Calculated properties

crystal & space group & theory & formation energy [eV/atom] \\
\hline
CuNa2SbTe4 & I-42m, No. 121 & r2SCAN+rVV10 & -0.32 \\
Tl2Si2O5 & Fm-3m, No. 225 & r2SCAN meta-GGA & -2.32 \\